According to DFT (r2SCAN), ordered LiBeP0.5As0.5 (P4mm) has an orientationally averaged effective hole mass (harmonic average) of 0.331 m₀.
According to optPBE-vdW, Cu2Sc2SO3 (Cm) has an orientationally averaged effective hole mass (harmonic average) of 1.000 m₀.
At the DFT (LDA) level, SrLiN (I4mm) shows an orientationally averaged effective hole mass (harmonic average) of 0.720 m₀.
According to BEEF-vdW, HfSnPtSe3S3 (P1) has an orientationally averaged effective hole mass (harmonic average) of 0.546 m₀.
According to optB88-vdW, K2PtF4Cl2 (I4/mmm) (remark: doubtful) has an orientationally averaged effective hole mass (harmonic average) of 2.122 m₀.
At the DFT (r2SCAN) level, ordered In0.5Al0.5Sb0.25As0.75 (Cm) shows an orientationally averaged effective hole mass (harmonic average) of 0.153 m₀.
At the DFT (r2SCAN) level, Mg2AlGaAs2O2 (Pc) shows an orientationally averaged effective hole mass (harmonic average) of 1.344 m₀, an ω_max(Γ) of the simulation cell of 606.1 cm⁻¹ and an energy of mixing ΔE_mix (reference states: MgGaAsO and MgAlAsO, both in space group Pca21) of 0.575 meV/atom.
At the DFT (LDA) level, RbPbSbBr4Cl2 (C2) (remark: doubtful: it relaxed to a cell whose proportions differ from the given one's by over 8%) shows an orientationally averaged effective hole mass (harmonic average) of 1.810 m₀, an ω_max(Γ) of the simulation cell of 222.7 cm⁻¹ and an energy of mixing ΔE_mix (reference states: RbPbSbCl6 and RbPbSbBr6, both in space group P312) of -1.189 meV/atom.
At the BEEF-vdW level, Ca2SrSn2O7 (I4/mmm) shows an orientationally averaged effective hole mass (harmonic average) of 1.282 m₀.
At the DFT (PBEsol) level, Ca2LaNbO6 (C2/m) shows an orientationally averaged effective hole mass (harmonic average) of 2.147 m₀, a shear modulus (VRH average) of 50.62 GPa, a Young's modulus (Voigt–Reuss–Hill average) of 135.1 GPa, an ω_max(Γ) of the simulation cell of 743.1 cm⁻¹, a VRH Poisson's ratio of 0.335 and a polycrystalline longitudinal sound velocity of 6.500 km/s.
At the TASK level, Ba3HfZrSnO9 (P3m1) (remark: doubtful) shows an orientationally averaged effective hole mass (harmonic average) of 1.259 m₀.
At the DFT (PBEsol) level, Hf3Si5C8 (P3m1) shows an orientationally averaged effective hole mass (harmonic average) of 0.344 m₀.